First-principles data

According to G0W0 with spin-orbit coupling, AgB16Bi8O48Sc7 (No. 2) has a calculated band gap of 2.56 eV.